vdW-DF2 run on CoRuP₂ (space group No. 11), [010] axis strained uniaxially by -0.5% finished: DOS within ~0.2 eV of E_F = 0.379 states/eV per atom
r2SCAN+rVV10 run on MnHg3Se4 (space group P-43m), -0.5% biaxial strain in the (111) plane finished: DOS within ~0.2 eV of E_F = 0.033 states/eV per atom, spin polarization near the Fermi level = 86.04 %, highest spin moment of any atom = 4.355 Bohr magnetons, strain-induced change in total energy = 0.346 meV per atom, average in-plane normal stress (+ tensile, − compressive) = -0.384 GPa
DFT (r2SCAN) run on La₂FeRhGe₄ (space group No. 38), (010) in-plane biaxial strain of +1.5% (remark: doubtful: the average over energy may be far from the value at the Fermi level itself, and can even change the other way) finished: DOS within ~0.2 eV of E_F = 0.419 states/eV per atom
WC run on Co₂PtNi₃ (space group No. 156) finished: DOS within ~0.2 eV of E_F = 1.237 states/eV per atom, spin polarization near the Fermi level = -72.44 %, highest spin moment of any atom = 1.797 Bohr magnetons
LDA (VWN) run on ScMn2 (space group Fd-3m) finished: DOS within ~0.2 eV of E_F = 1.351 states/eV per atom
HISS run on Ti₂Se₃ (space group No. 166), [11-20] axis strained uniaxially by -1% finished: DOS within ~0.2 eV of E_F = 0.467 states/eV per atom
r2SCAN+D3(BJ) run on HfTa₂Te₆ (space group No. 12), at 2 GPa finished: DOS within ~0.2 eV of E_F = 0.514 states/eV per atom
DFT (LDA) run on Pt7Cu (space group Fm-3m) finished: DOS within ~0.2 eV of E_F = 1.216 states/eV per atom
HSE03 run on BaYCu2Pb2 (space group P-3m1) finished: DOS within ~0.2 eV of E_F = 0.389 states/eV per atom
DFT (LDA) run on Zn3PdGa2Al3 (space group P-62m) (remark: doubtful) finished: DOS within ~0.2 eV of E_F = 0.342 states/eV per atom
MS-B86bl run on HgSnS (space group Cmcm), at 1 GPa finished: DOS within ~0.2 eV of E_F = 0.086 states/eV per atom
DFT (r2SCAN) run on Au₆InSb (space group No. 25), [100] axis strained uniaxially by +3% (remark: doubtful: the k-mesh, or the interpolation on it, may be too coarse) finished: DOS within ~0.2 eV of E_F = 0.290 states/eV per atom